Crystal & Symmetry & Method & States at the Fermi level per eV per atom of its element (Ni 3d) & States at the Fermi level per eV per atom of its element (Zn 3d) & States at the Fermi level per eV per atom of its element (Sb 5s) & States at the Fermi level per eV per atom of its element (Sb 5p) \\
\hline
Ni$_{5}$ZnSb & P4/mmm & r2SCAN & 0.73 & 0.013 & 0.029 & 0.27 \\